Computed values

Crystal  System  Functional  Remark  EB(Zn 2p) − ⟨EB(Zn 2p, defect-free film)⟩ [eV]
In-Ga-Zn oxide (amorphous, 1:3:2 metal atomic ratio)  Zn atom (neighbours O at 1.93, 1.97, 2.04 and 2.16 Å; nearest metal Zn at 2.68 Å; 3.68 Å from the defect) at interstitial H (charge +1; as a hydroxyl; nearest metals Ga at 2.4 Å, In at 2.6 Å, Ga at 2.7 Å, Zn at 2.9 Å and Ga at 3.2 Å)  r2SCAN ΔSCF  not checked against measurements; a learned potential made the glass; without the cell's charged background, about 0.2 eV higher per unit of positive charge  0.21
amorphous Ga-Zn oxide (Ga:Zn = 1:5)  Zn atom (with a share of the trapped electrons; neighbours O at 1.95, 2.01 and 2.09 Å; nearest metal Ga at 2.54 Å; 1.67 Å from the defect) at an O vacancy with one H 2.1 Å away (charge -1; as H on metal; the missing O was bonded to 1 Ga and 2 Zn; the metals nearest to the vacant site are Ga at 1.4 Å, Zn at 1.7 Å, Zn at 1.7 Å, Zn at 2.9 Å and Ga at 3.2 Å)  LAK ΔSCF on r2SCAN geometries  not checked against measurements; a learned potential made the glass; metals trap two of the electrons, and in HSE06 such forms are almost never as stable as charge +1; without the cell's charged background, about 0.2 eV higher per unit of positive charge  -0.08